DFT results

With r²SCAN on r²SCAN+rVV10 geometries, we obtain for a B atom (in BF2; bonded to 2 F, and to C of the surface) of reacted BF3 (split into CH3BF2 (with CH3 from the slab, with no bond to the surface) and F (on Si)) on Si(111), with one CH3 on each top Si atom (coverage 0.87 per nm²) (remark: other products may be lower) a Q_Bader of B (ground state) of 2.29 e. With DFT (r2SCAN), we obtain for a recoiling O atom in Al₂O₃ (corundum structure, PKA coordinated by 4 Al, 190-atom supercell, T = 0 K, recoil away from a neighbor about 3° off that bond axis, 45° from the direction to a bonded neighbor, 60° from the c axis, impact parameter 1.0 Å with the O atom 4.5 Å ahead, single trajectory at a PKA energy of 35.7 eV) (remark: not checked against measurements) a stored energy of the relaxed damage of 11.67 eV. Calculations on an O atom (bonded to 2 In, 1 Ga and 1 Zn; to 2 In and 1 Ga without the defect; 2.97 Å from the defect) at interstitial H (charge -1; as H on metal; nearest metals Ga at 1.5 Å, Zn at 2.5 Å, In at 2.6 Å, Zn at 2.9 Å and In at 3.3 Å) in a-InGaZnO₄ obtained at a quenching rate of 270 K ps⁻¹ with HSE06 on r²SCAN geometries (remark: such values missed their lab check; a learned potential made the glass; usually not the lowest form at this charge) yield a ¹⁷O quadrupole coupling C_Q (eQV_zz/h) of 2.80 MHz. Calculations on the gas-phase dissociation AsH(OMe)⁻ → AsH⁻ + OCH3 with ωB97M-V//ωB97X-D3(BJ) (remark: not checked against measurements) yield a fragmentation energy at 0 K of 2.73 eV. With scalar-relativistic r²SCAN, we obtain for a two-atom system of uncharged Cl and Cs in free space (putative electronic ground state) an energy separation of the two lowest-lying electronic configurations found at an internuclear distance of 1.1 Å of 0.55 eV, an energy separation of the two lowest-lying electronic configurations found at an internuclear distance of 1.2 Å of 0.33 eV, an energy separation of the two lowest-lying electronic configurations found at an internuclear distance of 1.3 Å of 0.28 eV, an energy separation of the two lowest-lying electronic configurations found at an internuclear distance of 1.4 Å of 0.43 eV, an energy separation of the two lowest-lying electronic configurations found at an internuclear distance of 1.5 Å of 0.70 eV and an energy separation of the two lowest-lying electronic configurations found at an internuclear distance of 1.6 Å of 0.78 eV. Calculations on a surface Ru atom (bonded to 6 Al and 4 Ru, and to C of the adsorbate; 0.1 Å above the adsorbate-free surface's top heavy atom; Ru-Al 2.54 to 2.64 Å, Ru-Ru 2.92 to 3.11 Å, Ru-adsorbate C 2.29 Å) beside reacted W(CO)6 (split into C4O4W (on Al and Ru) and 2 × CO (on Ru)) on bare RuAl(110) (coverage 1.00 per nm²) with PBEsol ΔSCF on r²SCAN+rVV10 geometries (remark: its lab check passed, but had no case like this; other products may be lower) yield a Ru 3d5/2 core-level shift with respect to the substrate line of -0.07 eV. With scalar-relativistic r²SCAN, we obtain for a two-atom system of uncharged Cr and Ru in free space (lowest electronic state found, positive when Ru carries the partial positive charge) a dipole moment at a separation of 1.2 Å of -1.00 D, a dipole moment at a separation of 1.3 Å of -1.07 D, a dipole moment at a separation of 1.4 Å of -0.78 D, a dipole moment at a separation of 1.5 Å of -0.62 D, a dipole moment at a separation of 1.6 Å of -0.53 D and a dipole moment at a separation of 1.8 Å of -0.57 D. Calculations on the reaction HCl* → Cl* + H* on Co(0001) with harmonic transition-state theory on optB88-vdW//rev-vdW-DF2 (remark: the same calculation in rev-vdW-DF2 missed its lab check on barriers; the path may rise further; only an estimate, as no saddle converged) yield a log10(k_f/s⁻¹) at 200 °C of 10.2, a log10(k_f/s⁻¹) at 300 °C of 10.4, a log10(k_f/s⁻¹) at 400 °C of 10.6, a log10(k_rev/s⁻¹) at 300 °C, per site at unit coverages of -3.1 and a log10 of the probability of reaction per surface impingement from the gas at 300 °C of -1.3.